Computed values

With r²SCAN+rVV10, we obtain for ZnInBr3 (P1) a valence-band separation Ev1 − Ev2 of 0.19 eV.